DFT results

Mg2Pd8As [Immm] by r2SCAN meta-GGA => worst-axis resistivity scaling figure of merit ρ_0 × λ 19.6 ×10⁻¹⁶ Ω m²
Ba3IrPt [R-3m] by r²SCAN+rVV10 => plasma energy ħω_p 2.28 eV, square root of the mean-square Fermi velocity 3.92 ×10⁵ m/s, figure of merit ρ_0λ 39.7 ×10⁻¹⁶ Ω m², smallest intraband plasma frequency 0.95 eV, largest principal value of ω_p 2.71 eV, electrical resistivity times electron mean free path (ρ·λ) for transport along the best axis 28.3 ×10⁻¹⁶ Ω m²
ordered SrCd0.5Zn0.5OS [P3m1] by HSE06 hybrid DFT => calculated E_g (direct) 3.20 eV, calculated fundamental gap including spin–orbit effects 3.18 eV
PbPtF6 [R-3m] by r²SCAN shifted to the HSE06 gap => static refractive index n(0) 1.81, high-frequency dielectric constant ε_∞ 3.27, refractive index at 589 nm 1.84, static electronic birefringence 0.071, birefringence Δn at 589 nm 0.074, Abbe number V_d 40
ordered SnSe1.5S0.5 [Pmn21] by r²SCAN+rVV10 => single-crystal elastic constant C11 116 GPa, single-crystal elastic constant C12 31.5 GPa, single-crystal elastic constant C13 11.8 GPa, single-crystal elastic constant C22 116 GPa, single-crystal elastic constant C23 12.0 GPa, single-crystal elastic constant C33 27.5 GPa
HfCo2Cu [P4/mmm] by r2SCAN meta-GGA => λ at the reflectance dip 460 nm, reflectivity at the dip wavelength 55 %
CsTcH2F8 [P-1] by HSE06 hybrid DFT => calculated VBM–CBM gap 2.33 eV
Ti2MnIr2ZnAl2 [P-4m2] by r2SCAN meta-GGA => average net Bader charge per Ti atom 1.45 e, average net Bader charge per Mn atom -0.45 e, average net Bader charge per Ir atom -2.98 e, average net Bader charge per Zn atom -0.30 e, average net Bader charge per Al atom 1.91 e